Relaxed structures from a DFT study of interstitial H in amorphous In-Sn-Zn oxide (In:Sn:Zn = 4:1:1)

They can include metastable forms and reference structures, such as a clean host or a free molecule. Learned potentials proposed many of the starting structures, and made any amorphous part.

A periodic cell (HIn40O90Sn10Zn10, charge +1), relaxed in r2SCAN:
151
Lattice="12.4089 0 0 0 12.4089 0 0 0 12.4089" pbc="T T T"
Zn 0.437 4.109 0.007
In 11.353 1.286 0.181
O 5.376 10.645 0.185
O 8.209 5.896 0.411
O 1.646 2.299 0.462
In 9.721 4.391 0.48
In 4.941 0.373 0.742
O 7.166 0.492 0.816
In 5.418 8.269 0.82
In 0.894 10.813 0.808
O 11.452 3.252 1.056
In 3.254 3.652 1.112
O 1.604 4.951 1.308
Zn 8.645 7.689 1.331
Sn 2.235 7.916 1.292
O 2.808 11.669 1.377
O 10.133 10.259 1.561
O 0.015 0.131 1.709
O 6.386 3.427 1.692
O 10.648 7.169 1.661
In 7.275 10.956 1.706
O 5.635 6.447 1.821
In 8.129 1.993 1.89
O 10.063 1.182 2
O 3.995 1.863 1.95
O 3.857 8.909 2.054
O 7.224 8.868 2.115
O 0.781 9.135 2.1
In 1.94 0.991 2.178
In 7.258 5.225 2.309
O 9.218 4.022 2.637
Zn 10.716 11.876 2.563
O 5.442 11.89 2.661
In 11.189 8.843 2.905
In 11.386 2.592 3.092
O 2.324 6.823 3.095
In 3.694 10.759 3.116
O 3.609 4.303 3.186
O 8.433 6.638 3.217
In 1.487 4.713 3.402
In 4.401 6.284 3.438
O 1.188 2.469 3.54
In 5.265 2.913 3.458
O 8.01 11.576 3.612
O 7.247 1.877 3.806
In 10.198 5.751 3.82
O 11.404 10.759 4.023
O 2.184 12.18 4.038
O 11.824 4.431 4.067
O 6.067 4.86 4.09
O 11.744 7.232 4.254
In 7.408 8.097 4.26
O 9.561 8.697 4.378
O 2.499 9.385 4.433
In 6.242 0.041 4.602
O 5.273 7.692 4.742
O 10.499 1.711 4.751
Zn 2.373 1.542 4.878
O 4.438 1.617 4.887
In 1.354 7.539 4.915
In 9.304 10.648 4.895
O 4.97 10.682 4.966
In 0.891 10.782 5.044
In 8.653 2.741 5.191
O 1.589 5.43 5.426
O 9.427 4.666 5.603
H 6.526 10.095 5.562
Sn 4.059 9.066 5.73
O 7.39 9.655 5.742
In 6.561 5.101 6.043
Zn 10.845 8.156 5.979
O 0.26 8.991 6.146
O 6.712 2.89 6.152
O 7.819 6.833 6.195
In 12.161 4.689 6.254
O 0.401 0.005 6.356
O 9.706 11.929 6.387
Sn 11.053 1.049 6.59
O 2.846 7.646 6.568
O 6.613 0.105 6.753
O 2.49 1.971 6.81
In 4.615 2.537 6.757
O 2.494 10.616 6.839
O 4.583 4.709 6.907
O 11.038 6.38 6.987
O 9.359 2.162 7.181
O 12.073 2.74 7.2
Zn 2.836 5.753 7.253
O 9.669 9.118 7.31
O 5.168 9.195 7.382
Sn 2.13 0.008 7.542
Sn 9.246 5.584 7.537
In 7.471 8.348 7.626
Zn 1.477 9.096 7.683
In 7.39 1.776 7.913
O 7.535 4.643 7.877
O 1.075 4.949 8.005
In 5.562 11.178 8.048
O 4.022 0.246 8.198
In 9.243 11.063 8.197
In 1.387 2.93 8.485
O 10.758 0.334 8.585
O 5.545 2.654 8.675
O 7.445 10.156 8.779
O 10.394 4.467 8.87
In 5.647 4.992 8.902
O 6.227 7.139 8.858
O 8.951 7.052 9.006
Zn 10.402 8.4 8.99
O 1.053 0.697 9.06
In 4.364 8.073 9.106
O 3.779 5.95 9.216
O 2.224 8.125 9.238
O 0.615 10.275 9.241
In 10.224 2.423 9.334
In 12.074 5.463 9.611
O 8.395 1.584 9.719
O 2.988 2.498 9.773
O 10.312 10.243 9.831
O 6.215 12.323 9.8
Sn 4.681 1.275 9.92
O 4.606 10.004 9.861
Sn 11.895 11.804 9.933
O 11.834 7.537 9.999
O 6.856 4.968 10.549
Sn 1.002 8.818 10.622
O 11.824 2.217 10.697
O 1.222 4.588 10.701
In 7.76 6.814 10.769
In 6.528 10.279 10.794
In 1.812 1.343 11.074
In 2.934 5.699 11.114
O 3.613 0.209 11.305
Zn 7.607 0.987 11.349
O 6.47 8.249 11.457
Zn 3.69 10.653 11.485
O 0.665 12.089 11.528
O 10.467 12.184 11.468
O 5.677 1.856 11.573
O 11.077 5.418 11.655
O 9.45 8.182 11.796
O 4.281 4.332 11.923
Sn 9.937 10.249 11.922
In 6.344 3.752 12.041
O 11.873 9.468 11.955
O 2.205 9.598 12.026
O 8.07 10.768 12.058
O 0.925 7.266 12.156
Sn 11.29 7.343 12.178
O 8.45 2.853 12.323
O 3.588 7.223 12.361

A periodic cell (HIn40O90Sn10Zn10, charge +1), relaxed in HSE06:
151
Lattice="12.4089 0 0 0 12.4089 0 0 0 12.4089" pbc="T T T"
Zn 0.432 4.116 0.04
In 11.342 1.305 0.173
O 5.399 10.684 0.182
O 8.21 5.915 0.421
O 1.637 2.293 0.452
In 9.714 4.409 0.497
In 4.936 0.398 0.736
O 7.154 0.512 0.818
In 5.42 8.25 0.842
In 0.907 10.81 0.774
O 11.433 3.249 1.062
In 3.21 3.659 1.138
Zn 8.653 7.705 1.334
Sn 2.237 7.926 1.296
O 1.562 4.928 1.378
O 2.791 11.682 1.374
O 10.637 7.221 1.634
O 10.162 10.254 1.55
O 0.019 0.131 1.653
O 6.398 3.447 1.696
In 7.23 10.967 1.691
O 3.98 1.876 1.94
In 8.127 2.001 1.885
O 5.641 6.454 1.855
O 10.063 1.192 2.007
O 3.849 8.944 2.015
O 7.226 8.883 2.122
O 0.787 9.145 2.074
In 1.918 0.993 2.168
In 7.267 5.238 2.321
Zn 10.752 11.874 2.523
O 9.233 4.048 2.628
O 5.416 11.911 2.654
In 11.202 8.84 2.9
In 11.36 2.613 3.101
O 2.344 6.836 3.096
In 3.679 10.77 3.1
O 3.598 4.304 3.202
O 8.437 6.644 3.243
In 5.261 2.92 3.431
In 1.472 4.706 3.438
O 1.17 2.47 3.535
In 4.405 6.266 3.458
O 7.967 11.57 3.602
O 7.24 1.872 3.797
In 10.16 5.731 3.914
O 11.416 10.761 4.005
O 2.172 12.186 4.021
O 11.787 4.411 4.147
O 6.062 4.848 4.093
O 11.744 7.22 4.219
In 7.409 8.11 4.261
O 9.571 8.722 4.383
O 2.496 9.395 4.423
In 6.213 0.04 4.593
O 5.271 7.719 4.706
O 10.499 1.699 4.76
In 9.302 10.676 4.837
Zn 2.384 1.536 4.867
O 4.449 1.652 4.881
In 1.35 7.547 4.895
O 4.952 10.685 4.94
In 0.893 10.787 5.041
In 8.643 2.662 5.205
O 1.592 5.438 5.431
O 9.179 4.654 5.576
H 6.544 10.099 5.581
Sn 4.062 9.067 5.699
O 7.401 9.655 5.742
In 6.684 5.048 6.007
Zn 10.836 8.164 5.968
O 0.259 8.979 6.122
O 6.734 2.854 6.183
O 7.808 6.851 6.22
O 0.408 0.01 6.348
In 12.217 4.668 6.292
O 9.751 11.874 6.379
O 2.851 7.651 6.535
Sn 11.06 1.024 6.591
O 6.595 0.092 6.746
In 4.638 2.585 6.733
O 2.526 1.942 6.811
O 2.465 10.628 6.815
O 4.64 4.73 6.899
O 10.979 6.303 6.852
O 9.362 2.109 7.185
O 12.087 2.716 7.185
Zn 2.868 5.768 7.254
O 9.675 9.059 7.356
O 5.137 9.22 7.365
Sn 2.131 12.406 7.544
Sn 9.243 5.572 7.556
In 7.484 8.349 7.634
Zn 1.471 9.107 7.669
In 7.376 1.733 7.933
O 7.54 4.65 7.907
O 1.094 4.91 8.037
In 5.572 11.175 8.062
In 9.276 11.009 8.173
O 3.993 0.178 8.256
In 1.4 2.883 8.456
O 10.763 0.31 8.584
O 5.525 2.628 8.653
O 10.437 4.454 8.842
O 7.458 10.161 8.772
In 5.67 5.037 8.868
O 6.235 7.186 8.881
O 1.048 0.689 9.045
O 8.959 7.001 9.039
In 4.364 8.099 9.08
Zn 10.379 8.379 9.068
O 3.799 5.973 9.211
O 2.24 8.152 9.228
O 0.591 10.253 9.238
In 10.23 2.409 9.317
O 8.392 1.637 9.724
In 12.09 5.42 9.671
O 2.97 2.477 9.771
O 10.307 10.249 9.839
O 6.227 12.338 9.789
Sn 4.674 1.267 9.908
O 4.654 9.993 9.877
Sn 11.896 11.786 9.932
O 11.862 7.504 9.996
O 6.774 5.013 10.58
Sn 1.008 8.809 10.616
O 11.802 2.228 10.694
O 1.248 4.631 10.761
In 7.746 6.816 10.789
In 6.553 10.278 10.806
In 1.82 1.328 11.077
In 2.982 5.698 11.108
O 3.627 0.221 11.311
Zn 7.586 1.015 11.341
O 6.506 8.267 11.511
Zn 3.711 10.658 11.485
O 0.694 12.07 11.488
O 10.503 12.173 11.477
O 5.67 1.87 11.552
O 11.07 5.431 11.677
O 9.474 8.197 11.756
O 11.88 9.472 11.926
Sn 9.947 10.252 11.928
In 6.319 3.755 12.049
O 4.259 4.326 11.974
O 2.215 9.598 11.996
O 8.087 10.781 12.066
O 0.92 7.29 12.174
Sn 11.297 7.359 12.175
O 8.435 2.885 12.341
O 3.582 7.206 12.386

A periodic cell (HIn40O90Sn10Zn10, charge -1), relaxed in r2SCAN:
151
Lattice="12.4089 0 0 0 12.4089 0 0 0 12.4089" pbc="T T T"
In 11.373 1.285 0.166
O 5.367 10.58 0.153
O 1.667 2.286 0.431
O 8.215 5.93 0.381
In 9.76 4.463 0.479
In 4.984 0.348 0.681
O 7.209 0.49 0.732
In 5.405 8.263 0.801
In 0.876 10.81 0.771
O 11.471 3.275 1.003
In 3.293 3.638 1.036
O 1.61 4.948 1.2
Sn 2.22 7.877 1.226
Zn 8.641 7.685 1.306
O 2.789 11.681 1.316
O 10.158 10.283 1.472
O 6.378 3.443 1.645
O 10.623 7.212 1.561
In 7.365 10.947 1.606
O 0.011 0.121 1.677
In 8.129 2.012 1.818
O 5.637 6.452 1.798
O 4.011 1.823 1.877
O 10.069 1.207 1.958
O 3.814 8.889 1.992
O 0.773 9.102 2.002
O 7.234 8.878 2.05
In 1.939 1.003 2.177
In 7.26 5.227 2.288
O 5.53 11.819 2.547
O 9.284 4.079 2.607
Zn 10.66 11.886 2.58
In 11.203 8.844 2.844
In 11.328 2.67 3.048
O 2.324 6.804 3.027
In 3.645 10.75 3.01
O 3.605 4.303 3.056
O 8.384 6.666 3.221
In 1.486 4.721 3.307
In 5.274 2.84 3.405
In 4.408 6.232 3.413
O 1.112 2.506 3.483
O 8.241 11.519 3.486
O 7.268 1.824 3.716
In 10.138 5.785 3.918
O 6.054 4.801 4.042
O 11.446 10.726 3.955
O 2.169 12.216 3.991
O 11.801 4.466 4.095
O 11.795 7.217 4.146
In 7.381 8.215 4.218
O 9.625 8.634 4.319
O 2.433 9.362 4.398
In 6.42 12.042 4.474
O 10.541 1.704 4.708
O 5.284 7.63 4.713
O 4.847 10.568 4.69
O 4.117 1.974 4.832
Zn 2.205 1.606 4.92
In 1.363 7.545 4.859
In 9.343 10.549 4.992
In 0.896 10.806 5.027
In 8.64 2.602 5.137
O 1.678 5.431 5.349
O 9.137 4.631 5.504
Sn 4.094 9.053 5.645
O 7.423 9.761 5.641
H 5.8 0.35 5.908
In 6.708 5.024 5.946
Zn 10.859 8.162 5.942
O 6.721 2.794 6.125
O 0.26 8.972 6.131
In 12.287 4.678 6.217
O 7.865 6.802 6.211
O 0.537 0.126 6.273
O 10.1 11.796 6.368
O 2.892 7.664 6.54
Sn 11.141 1.086 6.562
In 4.629 2.576 6.706
O 10.994 6.298 6.747
O 2.493 10.642 6.794
O 2.514 2.005 6.911
O 4.682 4.752 6.859
O 9.46 2.208 7.125
O 12.168 2.77 7.183
Zn 2.918 5.765 7.178
O 9.655 9.149 7.246
O 5.188 9.295 7.304
In 7.459 8.44 7.448
Sn 2.231 0.034 7.527
Sn 9.246 5.581 7.488
O 7.47 12.364 7.469
Zn 1.502 9.11 7.631
O 7.588 4.537 7.872
In 7.509 2.021 7.989
O 1.137 5.005 7.958
O 4.175 0.23 8.142
In 5.786 11.214 8.066
In 9.108 11.228 8.142
In 1.429 2.983 8.547
O 10.807 0.464 8.584
O 5.546 2.668 8.657
O 6.261 7.166 8.737
O 10.482 4.488 8.779
In 5.689 5.047 8.822
Zn 10.346 8.493 8.941
O 7.476 9.984 8.881
O 1.115 0.66 9.048
O 9.037 7.002 8.974
In 4.389 8.099 8.983
O 3.806 5.971 9.153
O 2.242 8.129 9.181
O 0.619 10.277 9.179
In 10.328 2.471 9.341
In 12.107 5.525 9.558
O 10.29 10.344 9.733
O 8.447 1.837 9.819
O 3.021 2.472 9.806
O 4.606 9.989 9.813
Sn 4.723 1.269 9.904
O 11.829 7.587 9.896
Sn 11.9 11.806 9.858
O 6.239 12.28 9.983
O 6.862 5.016 10.495
O 1.255 4.582 10.599
Sn 1.016 8.829 10.554
O 11.93 2.276 10.711
In 7.803 6.842 10.692
In 6.517 10.18 10.786
In 2.971 5.7 11.045
In 1.839 1.282 11.067
O 3.641 0.175 11.267
Zn 7.596 0.908 11.254
O 6.452 8.175 11.441
Zn 3.701 10.62 11.432
O 10.459 12.236 11.409
O 0.64 12.065 11.486
O 5.665 1.894 11.565
O 11.082 5.448 11.573
O 9.451 8.219 11.672
Sn 9.955 10.286 11.841
O 4.32 4.358 11.867
O 11.87 9.481 11.863
In 6.402 3.771 11.983
O 2.195 9.604 11.972
O 8.082 10.761 11.986
O 0.911 7.266 12.06
Sn 11.275 7.378 12.089
O 8.471 2.947 12.338
Zn 0.465 4.054 12.313
O 3.581 7.22 12.301

A periodic cell (HIn40O90Sn10Zn10, charge -1), relaxed in HSE06:
151
Lattice="12.4089 0 0 0 12.4089 0 0 0 12.4089" pbc="T T T"
In 11.367 1.308 0.149
O 5.385 10.608 0.154
O 1.659 2.298 0.415
O 8.222 5.957 0.396
In 9.751 4.478 0.493
In 4.96 0.392 0.66
O 7.181 0.516 0.726
In 0.888 10.812 0.725
In 5.39 8.241 0.804
O 11.452 3.27 1.002
In 3.242 3.665 1.071
Sn 2.212 7.882 1.245
O 1.57 4.944 1.293
Zn 8.651 7.71 1.316
O 2.773 11.693 1.305
O 10.617 7.269 1.547
O 10.197 10.287 1.465
O 0.02 0.131 1.617
In 7.284 10.962 1.579
O 6.391 3.477 1.651
In 8.129 2.015 1.805
O 5.651 6.468 1.836
O 3.994 1.857 1.865
O 10.072 1.22 1.957
O 3.805 8.914 1.96
O 7.226 8.895 2.048
O 0.782 9.129 1.986
In 1.924 1.008 2.147
In 7.278 5.248 2.308
O 5.472 11.867 2.523
Zn 10.717 11.892 2.533
O 9.3 4.128 2.602
In 11.221 8.854 2.85
O 2.343 6.822 3.048
In 3.621 10.755 2.988
In 11.328 2.681 3.053
O 3.601 4.322 3.089
O 8.39 6.681 3.264
In 5.277 2.878 3.378
In 1.479 4.725 3.364
In 4.417 6.236 3.434
O 1.12 2.503 3.472
O 8.136 11.504 3.471
O 7.278 1.853 3.699
O 11.458 10.743 3.939
In 10.131 5.777 3.975
O 2.159 12.217 3.965
O 11.789 4.447 4.132
O 6.064 4.812 4.056
O 11.797 7.208 4.12
In 7.361 8.246 4.18
O 9.643 8.675 4.322
O 2.426 9.369 4.393
In 6.34 12.109 4.425
O 4.845 10.562 4.647
O 10.543 1.681 4.7
O 5.282 7.661 4.697
O 4.184 1.965 4.815
Zn 2.267 1.594 4.873
In 1.353 7.551 4.859
In 9.295 10.587 4.929
In 0.892 10.802 5.01
In 8.654 2.563 5.144
O 1.646 5.441 5.38
O 9.089 4.593 5.503
Sn 4.087 9.07 5.628
O 7.444 9.701 5.655
H 5.877 0.323 5.946
In 6.78 4.978 5.939
Zn 10.834 8.189 5.955
O 6.757 2.768 6.143
O 0.255 8.964 6.114
In 12.27 4.669 6.25
O 0.524 0.076 6.284
O 7.895 6.755 6.287
O 10.073 11.765 6.347
Sn 11.14 1.04 6.545
O 2.9 7.663 6.514
In 4.665 2.589 6.683
O 10.945 6.266 6.683
O 2.494 10.628 6.774
O 2.557 1.942 6.864
O 4.715 4.742 6.861
O 9.474 2.163 7.124
O 12.183 2.728 7.122
Zn 2.924 5.767 7.186
O 9.648 9.102 7.312
O 5.16 9.32 7.291
In 7.457 8.433 7.437
Sn 2.234 0 7.515
Sn 9.244 5.577 7.526
O 7.48 12.334 7.524
Zn 1.489 9.114 7.623
O 7.606 4.509 7.905
In 7.521 1.985 8.001
O 1.138 4.94 7.989
In 5.792 11.201 8.101
In 9.114 11.168 8.124
O 4.151 0.169 8.178
In 1.44 2.906 8.451
O 10.827 0.434 8.567
O 5.544 2.618 8.627
O 10.537 4.462 8.748
O 6.255 7.191 8.726
In 5.717 5.085 8.793
O 7.467 9.961 8.89
O 1.123 0.65 9.014
In 4.386 8.117 8.951
Zn 10.317 8.464 9.024
O 3.826 5.986 9.143
O 9.059 6.93 9.053
O 2.251 8.143 9.174
O 0.604 10.255 9.177
In 10.343 2.443 9.308
In 12.125 5.481 9.614
O 10.283 10.354 9.746
O 8.465 1.857 9.824
O 2.998 2.468 9.764
O 4.638 9.966 9.833
Sn 4.704 1.261 9.885
O 11.857 7.554 9.912
Sn 11.902 11.787 9.852
O 6.219 12.276 10.002
O 6.777 5.056 10.53
Sn 1.023 8.818 10.552
O 11.926 2.271 10.688
O 1.274 4.654 10.687
In 7.801 6.83 10.734
In 6.536 10.169 10.802
In 1.818 1.313 11.045
In 3.021 5.702 11.033
Zn 7.562 0.92 11.233
O 3.627 0.206 11.266
Zn 3.715 10.643 11.424
O 0.67 12.064 11.439
O 10.492 12.231 11.415
O 5.651 1.912 11.531
O 6.479 8.181 11.482
O 11.07 5.467 11.604
O 9.476 8.244 11.647
O 11.877 9.498 11.835
O 4.295 4.352 11.92
O 2.206 9.608 11.94
Sn 9.963 10.299 11.852
In 6.372 3.774 11.995
O 8.093 10.771 12.002
O 0.9 7.301 12.101
Sn 11.28 7.399 12.092
O 3.566 7.197 12.336
O 8.449 2.985 12.354
Zn 0.46 4.093 12.366

A periodic cell (In40O90Sn10Zn10), relaxed in r2SCAN:
150
Lattice="12.4089 0 0 0 12.4089 0 0 0 12.4089" pbc="T T T"
O 5.391 10.642 0.132
In 11.375 1.26 0.182
O 8.219 5.884 0.387
O 1.657 2.27 0.46
In 9.735 4.394 0.459
In 5.001 0.322 0.75
O 7.213 0.474 0.777
In 5.449 8.284 0.802
In 0.894 10.814 0.812
O 11.462 3.252 1.022
In 3.285 3.601 1.11
O 1.627 4.926 1.242
Zn 8.667 7.656 1.307
Sn 2.274 7.931 1.254
O 2.822 11.674 1.378
O 10.152 10.244 1.512
O 10.657 7.169 1.616
O 12.4 0.099 1.726
O 6.392 3.397 1.69
In 7.414 10.936 1.656
O 5.646 6.44 1.779
O 4.027 1.794 1.94
In 8.127 1.989 1.881
O 10.065 1.193 1.973
O 3.876 8.944 2.016
O 7.26 8.86 2.056
O 0.804 9.116 2.058
In 1.919 0.98 2.194
In 7.26 5.21 2.292
O 9.231 4.006 2.615
Zn 10.592 11.863 2.626
O 5.598 11.763 2.663
In 11.229 8.829 2.871
O 2.364 6.813 3.038
In 11.349 2.634 3.064
O 3.614 4.268 3.138
In 3.707 10.8 3.112
O 8.406 6.638 3.203
In 1.487 4.728 3.343
In 4.426 6.231 3.404
O 1.144 2.501 3.505
In 5.293 2.814 3.479
O 8.331 11.507 3.513
O 7.248 1.731 3.8
In 10.17 5.787 3.876
O 11.423 10.718 4.023
O 2.149 12.22 4.034
O 11.802 4.45 4.085
O 6.06 4.818 4.058
O 11.842 7.199 4.176
In 7.419 8.173 4.228
O 9.656 8.566 4.349
O 2.506 9.383 4.409
In 6.528 12.023 4.64
O 10.513 1.74 4.736
O 5.287 7.697 4.666
Zn 2.297 1.613 4.893
O 4.259 1.768 4.908
In 1.412 7.543 4.876
In 9.383 10.479 5.029
In 0.908 10.791 5.046
O 4.78 10.82 4.986
In 8.621 2.679 5.151
O 1.654 5.419 5.378
O 9.23 4.67 5.536
O 7.414 9.752 5.614
Sn 4.124 9.07 5.664
Zn 10.921 8.108 5.946
In 6.638 5.077 5.988
O 6.686 2.882 6.115
O 0.296 8.964 6.137
In 12.253 4.667 6.231
O 7.832 6.844 6.186
O 0.397 0.045 6.337
O 9.709 11.97 6.356
O 2.899 7.662 6.533
Sn 11.057 1.076 6.573
O 6.708 0.09 6.744
In 4.578 2.593 6.749
O 2.45 10.662 6.827
O 2.431 2.032 6.868
O 4.627 4.763 6.892
O 11.025 6.315 6.857
O 9.362 2.187 7.155
O 12.064 2.763 7.247
Zn 2.881 5.778 7.228
O 9.733 9.184 7.236
O 5.184 9.209 7.343
Sn 2.132 0.059 7.524
Sn 9.233 5.6 7.5
In 7.435 8.457 7.462
Zn 1.517 9.113 7.659
In 7.387 1.82 7.886
O 7.549 4.619 7.871
O 1.106 4.984 7.982
In 5.578 11.199 7.976
O 4.041 0.272 8.161
In 9.237 11.124 8.179
O 10.769 0.356 8.572
In 1.376 2.97 8.576
O 5.542 2.675 8.656
O 7.466 10.17 8.742
O 10.394 4.497 8.846
O 6.277 7.179 8.793
In 5.677 5.034 8.861
Zn 10.404 8.441 8.94
O 9.001 7.068 8.954
O 1.067 0.695 9.08
In 4.399 8.08 9.081
O 3.803 5.968 9.221
O 2.254 8.147 9.207
O 0.623 10.286 9.233
In 10.241 2.449 9.305
In 12.075 5.483 9.582
O 8.41 1.604 9.685
O 3.011 2.485 9.806
O 4.616 10.02 9.81
O 10.319 10.26 9.791
O 6.237 12.33 9.75
Sn 4.711 1.275 9.902
O 11.849 7.552 9.945
Sn 11.91 11.82 9.913
O 6.841 5.013 10.541
O 1.236 4.556 10.635
Sn 1.021 8.821 10.591
O 11.821 2.233 10.691
In 7.779 6.853 10.697
In 6.537 10.29 10.741
In 1.868 1.289 11.091
In 2.946 5.684 11.115
O 3.662 0.186 11.291
Zn 7.636 1.027 11.325
O 6.467 8.257 11.411
O 10.475 12.184 11.439
Zn 3.71 10.632 11.451
O 0.659 12.089 11.536
O 5.708 1.858 11.556
O 11.102 5.415 11.621
O 9.468 8.169 11.738
O 4.29 4.318 11.924
O 11.889 9.452 11.922
Sn 9.963 10.237 11.879
In 6.359 3.767 12.026
O 2.21 9.611 12.004
O 8.094 10.746 11.999
O 0.952 7.257 12.106
Sn 11.31 7.341 12.14
O 8.446 2.866 12.301
O 3.614 7.239 12.318
Zn 0.455 4.069 12.363

A periodic cell (HIn40O90Sn10Zn10, charge +1), relaxed in r2SCAN:
151
Lattice="12.4089 0 0 0 12.4089 0 0 0 12.4089" pbc="T T T"
O 5.405 10.623 0.083
In 11.452 1.283 0.221
In 9.718 4.388 0.43
O 8.234 5.922 0.355
O 1.61 2.22 0.474
In 5.072 0.267 0.729
In 5.404 8.319 0.797
In 0.851 10.79 0.808
O 7.319 0.339 0.885
O 11.442 3.264 1.056
In 3.23 3.558 1.078
O 1.593 4.902 1.202
Sn 2.197 7.91 1.235
Zn 8.607 7.697 1.311
O 9.698 10.479 1.414
O 2.799 11.623 1.359
O 6.388 3.382 1.627
O 10.573 7.332 1.588
O 5.606 6.446 1.735
O 12.368 0.06 1.756
O 4.04 1.756 1.89
In 8.135 2.019 1.857
In 7.557 10.932 1.925
O 10.061 1.2 2.02
O 3.811 8.912 1.998
O 7.195 8.876 2.068
O 0.724 9.108 2.084
In 1.92 0.927 2.177
In 7.22 5.222 2.234
O 9.156 4.019 2.559
O 5.545 11.703 2.623
Zn 10.521 11.881 2.743
O 2.298 6.783 3.015
In 11.164 8.832 2.957
In 11.37 2.544 3.106
O 3.571 4.236 3.101
In 3.647 10.749 3.103
O 8.357 6.621 3.214
In 1.433 4.697 3.301
In 5.248 2.839 3.418
In 4.378 6.215 3.355
O 1.155 2.468 3.491
O 7.191 1.764 3.759
O 8.26 11.529 3.827
In 10.079 5.687 3.9
O 6.018 4.799 4.011
O 2.129 12.196 4.037
O 11.74 4.37 4.097
O 11.356 10.713 4.055
O 11.733 7.14 4.195
In 7.38 8.163 4.229
O 9.541 8.666 4.291
O 2.474 9.351 4.395
In 6.311 12.205 4.53
O 5.247 7.653 4.629
Zn 2.361 1.591 4.842
O 10.472 1.601 4.772
O 4.366 1.65 4.884
In 1.367 7.495 4.86
In 0.868 10.76 5.042
O 4.736 10.812 4.989
In 8.592 2.585 5.147
O 1.614 5.367 5.334
In 9.256 10.403 5.397
O 9.093 4.601 5.515
Sn 4.099 9.023 5.628
O 7.286 9.589 5.723
In 6.632 5.028 5.94
Zn 10.908 7.991 5.915
O 6.672 2.854 6.148
O 0.276 8.912 6.1
In 12.259 4.563 6.228
O 7.815 6.734 6.274
O 0.305 12.39 6.359
O 2.861 7.614 6.5
O 6.734 0.085 6.619
Sn 10.963 0.986 6.648
H 7.699 12.268 6.628
O 9.41 11.971 6.744
O 2.396 2.057 6.793
In 4.574 2.519 6.764
O 11.018 6.18 6.833
O 2.401 10.656 6.81
O 4.628 4.718 6.873
O 9.721 8.98 7.098
O 9.366 2.256 7.167
Zn 2.858 5.737 7.184
O 12.023 2.708 7.319
O 5.059 9.179 7.346
Sn 2.114 0.073 7.452
Sn 9.216 5.597 7.515
In 7.498 8.417 7.514
Zn 1.486 9.083 7.638
O 7.55 4.559 7.95
In 5.517 11.144 7.876
O 4.081 0.357 7.971
O 1.094 4.962 7.963
In 7.485 2.386 8.078
In 1.378 2.968 8.594
O 10.87 0.469 8.665
O 5.516 2.743 8.716
O 7.405 10.179 8.661
O 6.237 7.201 8.843
O 10.349 4.513 8.927
In 5.62 5.092 8.855
Zn 10.351 8.578 8.864
In 8.882 11.708 8.902
O 8.984 7.077 8.966
In 4.307 8.075 9.043
O 1.135 0.669 9.07
O 3.752 5.958 9.19
O 2.168 8.068 9.193
O 0.666 10.248 9.22
In 10.412 2.471 9.34
O 6.194 12.3 9.541
O 8.532 1.408 9.626
In 12.062 5.552 9.561
O 10.359 10.363 9.712
O 3.039 2.462 9.779
O 4.515 10 9.812
Sn 4.737 1.231 9.858
O 11.756 7.615 9.94
Sn 11.997 11.783 9.893
O 6.8 4.994 10.537
O 1.216 4.598 10.607
Sn 0.986 8.797 10.594
In 7.748 6.844 10.701
In 6.453 10.251 10.668
O 11.957 2.335 10.758
In 1.901 1.29 11.087
In 2.948 5.651 11.102
O 8.2 11.264 11.123
O 3.696 0.183 11.271
Zn 7.772 0.888 11.401
O 10.58 12.271 11.412
O 5.849 1.711 11.513
O 6.526 8.299 11.473
Zn 3.657 10.628 11.478
O 0.735 12.062 11.522
O 11.067 5.477 11.636
O 9.366 8.322 11.707
Sn 9.871 10.371 11.794
O 4.258 4.214 11.874
O 11.797 9.542 11.947
In 6.328 3.679 11.966
O 2.169 9.573 12.018
O 0.844 7.292 12.116
Sn 11.198 7.435 12.107
O 8.467 2.81 12.237
Zn 0.385 4.09 12.311
O 3.555 7.206 12.312
